DFT results

Task: estimate the DFT (LDA) result for the (101) surface of HfTiCu (space group P4/mmm) (11.7 Å film).
Answer: WF 3.06 eV

Q: What does r2SCAN+rVV10 give for a monoclinic Sc2FeC2(001) slab (space group C2/m) (thickness t = 10.8 Å)?
A: The WF is 3.11 eV.